Computed values

## ferroelectric t-PbZr0.5Ti0.5O3(001) (P4mm) between (001)-oriented iridium plates with no voltage across them, 16 cation planes thick, ending in (Zr,Ti)O2 below and PbO above, ordered alloy, fcc Ir strained to fit the film, abrupt single-domain model
PBEsol on r2SCAN+rVV10 geometries results
remark: not checked against measurements
energy per unit area for upward polarization relative to downward: -0.81 J m-2

## a shorted capacitor of polar (Pca21) Hf0.5Zr0.5O2 (001) between Si-ended CoSi2(001) electrodes, 8 cation planes thick, ordered alloy, fluorite-type CoSi2 strained to fit the film, abrupt single-domain model, polarization counted from cubic fluorite, with 1/2 O added and 1/2 H added for each outermost cation at its top interface
PBEsol with a finer k-mesh on r2SCAN+rVV10 geometries results
remark: not checked against measurements; the electrode is strained by up to 5.1%; an electrode reconstructed
energy per unit area for upward polarization relative to downward: 0.34 J m-2

## ferroelectric Pca2_1 Hf0.5Zr0.5O2(001) film sandwiched between Ti-terminated TiN(111) electrodes under short-circuit conditions, 8 cation planes thick, ordered alloy, rock-salt TiN strained to fit the film, abrupt single-domain model, polarization counted from cubic fluorite, with La in place of all the outermost cations and 1/2 O removed for each outermost cation at its top interface
r2SCAN+rVV10 results
remark: not checked against measurements
energy per unit area for upward polarization relative to downward: -0.30 J m-2
top-electrode voltage that equalises the energies of the two polarisation states (to first order): 0.33 V

## shorted capacitor of wurtzite Al0.67Sc0.33N (0001) on Pt(111) and under Zr-ended ZrN(111), 8 cation planes thick, ordered alloy with zigzag chains of the rarer cation, fcc Pt and rock-salt ZrN strained to fit the film, abrupt single-domain model
spin-polarized r2SCAN+rVV10 on geometries relaxed without spin results
remark: not checked against measurements
energy per unit area for upward polarization relative to downward: 2.12 J m-2

## ferroelectric Pca2_1 ZrO2(001) film sandwiched between Ti-terminated TiN(111) electrodes under short-circuit conditions, 8 cation planes thick, rock-salt TiN strained to fit the film, abrupt single-domain model, polarization counted from cubic fluorite, with 1/2 O added and 1/2 H added for each outermost cation at its top interface
PBEsol on r2SCAN+rVV10 geometries results
remark: not checked against measurements
energy per unit area for upward polarization relative to downward: -0.28 J m-2